First-principles data

## clean Ru(0001), 1,2-ethanedithiol adsorbed, 1.01 nm² cell
r2SCAN+rVV10 results
shortest adsorbate–surface S–Ru distance (S of the adsorbate, Ru of the surface): 2.27 Å
maximum C-S bond strain in the molecule on adsorption: 4 %
Bader net charge of the adsorbate: -0.10 e